First-principles data

Q: What does TASK on r2SCAN+rVV10 geometries give for γ-InSe in space group R3m with As on 3.12% of its Se sites, N(As) = 5.3×10²⁰ cm⁻³ (bulk, neutral dopants in a periodic supercell, site with 3 In neighbors below the layer midplane (along z), pristine r2SCAN+rVV10 lattice constants, 3m site symmetry, SOC neglected) (remark: not checked against measurements; another form is close in energy, and other methods may prefer it)?
A: The shift on doping of the lowest level into which the valence band edge splits is -0.549 eV, the spectral weight of the lowest level into which the valence band edge splits is 10 %, the shift on doping of the second-lowest level into which the valence band edge splits is 0.149 eV and the spectral weight of the second-lowest level into which the valence band edge splits is 89 %.

Task: estimate the ωB97M-V//ωB97X-D3(BJ) result for the gas-phase dissociation Te(NH2)(OtBu)⁻ → Te(OtBu) + NH2⁻ (remark: not checked against measurements).
Answer: dissociation energy at 0 K 2.37 eV

Q: What does RPBE//rev-vdW-DF2 give for the reaction Al(CH3)Cl2* → Al(CH3)Cl* + Cl* on Al-terminated Ni2Al3(10-11)?
A: The activation barrier from the adsorbed reactant is 0.35 eV and the energy of the transition state relative to the gas-phase reactant is -1.26 eV.

Q: What does r²SCAN give for In diffusion by exchange with a vacancy in VN (space group P-6m2, hexagonal) (substituting for V, as a complex with a vacant V site) (remark: a structure wasn't relaxed in its final electronic state)?
A: The Bader charge of In (at the transition state) is 1.53 e, the magnetic moment of In (at the transition state) is 0.04 μB, the relaxation volume (at the transition state) is 9.2 Å³, the shortest In-N distance (at the transition state) is 2.14 Å and the shortest In-V distance (at the transition state) is 2.67 Å.

Task: estimate the rev-vdW-DF2//r2SCAN+rVV10 result for the reaction Ga* + 3 F* + CH3OH(g) → GaF2(OCH3)(g) + HF(g) at the added Ga atom (originally bonded to 6 F) on GaF3(01-12) with one added GaF3 unit (periodic surface cell, 2.01 nm² in area) (remark: r2SCAN+rVV10 missed its lab check on which materials etch).
Answer: overall reaction energy per atom removed 2.33 eV

Q: What does r2SCAN+rVV10 give for the reaction Ga-O-H* + AlMe3 → Ga-O-AlMe2* + CH4 (next cycle's ligand exchange; following O-H* + GaMe3 → O-GaMe2* + CH4 and then O-GaMe2* + H2O → O-GaMe(OH)* + CH4 and then O-GaMe(OH)* + H2O → O-Ga(OH)2* + CH4; the grafted Ga is bonded to one O and one OH of the surface) on α-cristobalite SiO2(101) surface with 4.9 single silanol groups/nm² (simulation box cross-sectional area: 1.63 nm2) (remark: the starting surface has a lower form)?
A: The zero-point correction to the activation barrier (from the adsorbed state) is -0.12 eV, the zero-point correction to the transition-state energy (relative to the separated reactants) is -0.02 eV, the zero-point correction to the adsorption energy before reaction is 0.10 eV and the zero-point correction to the reaction energy (from the separated reactants to the separated products) is 0.07 eV.

Q: What does harmonic transition-state theory on optB88-vdW//rev-vdW-DF2 give for Al(CH3)F* → AlF* + CH3* on D0₂₃ ZrAl3(110) (Al-terminated) (remark: the same calculation in rev-vdW-DF2 missed its lab check on barriers)?
A: The log10 of the forward rate constant in s⁻¹ (200 °C) is 6.8, the log10 of the forward rate constant in s⁻¹ (300 °C) is 7.8, the log10 of the forward rate constant in s⁻¹ (400 °C) is 8.5 and the log10 of the backward rate constant in s⁻¹ (300 °C, per site at unit coverages) is 12.5.

Task: estimate the r2SCAN+rVV10 result for the reaction S-S + HBr → S-Br + H-S of one molecule with one S-S bond in a-GeS2 (at the bond with the most stable TS found) (remark: barely checked against measurements; a learned potential made the glass; probably about 0.2 eV too low, to judge by coupled cluster on molecules).
Answer: activation barrier (from the molecule's lowest state beside the bond) 1.05 eV

Q: What does r²SCAN give for near-interface N_O in an a-Al2O3/a-InGaZnO4 stack (2.7 Å deep in the a-InGaZnO4 layer measured from interface 2, bonded to 1 Ga, 2 In and 1 Zn) (remark: one site in one model; includes a wider rearrangement of the stack; the same calculation in HSE06 missed its lab check)?
A: The effective correlation energy U (charge +1) is 0.24 eV and the effective correlation energy U (charge 0) is -0.93 eV.

Task: estimate the HSE06 ΔSCF result for an O atom (bonded to 1 C at 1.24 Å and 1 Zn at 1.97 Å with an angle of 144°; bonded to the added C; 4.6 Å into the amorphous InGaZnO4 from the interface) at C on O's site with added F (charge +5; 4.4 Å into the amorphous InGaZnO4 from the interface) in a stack of amorphous InGaZnO4 capped with amorphous SiO2 (model no. 2) (remark: atoms' shifts narrowly missed their lab check; one small model of the interface; includes a wider rearrangement of the stack; an unsure alignment; atoms move off their sites).
Answer: core-level O 1s binding-energy shift (relative to the mean line inside the amorphous InGaZnO4 without the defect) 2.60 eV

Task: estimate the HISS result for N substituting for O in anatase (TiO2) (μ_tot(q = 0) = 1 μB, μ_tot(q = -1) = 0 μB) (remark: one charge is never the lowest (negative U); such barriers missed their lab check, and real ones can be far lower).
Answer: classical capture barrier from the configuration-coordinate curves (electron capture at charge 0) 0.12 eV and Marcus capture barrier (electron capture at charge 0) 0.12 eV

Task: estimate the DD-PBE0 on HSE06 geometries result for Br on O's site in monoclinic HfO2 (space group P21/c) (charge 0, spin 1/2, on the O site with 3 Hf at a mean 2.08 Å, about C1 symmetry, nucleus: O with 4 Hf at 2.08 to 2.29 Å, 2.08 Å from the atom with the most spin).
Answer: isotropic ¹⁷O hyperfine coupling a 0.68 MHz, axial ¹⁷O hyperfine coupling b (A∥ = a + 2b) -7.05 MHz, quadrupole coupling eQVzz/h of ¹⁷O -0.50 MHz and net spin on the atom (in its Voronoi cell) 0.079 electrons